Computed values

formula	space group	theory	formation energy [eV/atom]
Cs2ZnInCl5	I4/mcm	r2SCAN+rVV10	-1.75